Mn$_{2}$AcLiH$_{8}$ (R-3, #148) was studied in DFT (r2SCAN), where its electron effective mass m* equals 0.96 m_e.

Within r²SCAN+rVV10, C$_{10}$H$_{12}$S$_{4}$ (P-1, #2) is found to have an electron effective mass m* of 3.50 m_e.

CrCoNiO$_{4}$ (P4$_{1}$, #76) was studied in r²SCAN+U, where its electron effective mass m* equals 1.90 m_e.

germane (P2$_{1}$2$_{1}$2$_{1}$, #19) was studied in r²SCAN+rVV10, where its electron effective mass m* equals 0.52 m_e.

Within DFT (r2SCAN), Sr2LaF8 (Immm) is found to have an electron effective mass m* of 5.90 m_e.

C6H16I2N2Pd (C2/c) was studied in r²SCAN+rVV10, where its electron effective mass m* equals 1.40 m_e.

VS$_{2}$I$_{2}$ (P-1, #2) was studied in r²SCAN+rVV10, where its electron effective mass m* equals 6.90 m_e.

Within r²SCAN+rVV10, GeOF$_{2}$ (C2/m, #12) is found to have an electron effective mass m* of 0.52 m_e.